First-principles data

Formula, Functional, Remark, ΔrE for separately adsorbed species [eV]
CH2C(C)CH2* dissociation into CH2CC* and CH2* on Ru(10-11), r2SCAN+rVV10//rev-vdW-DF2, not checked against measurements, -0.15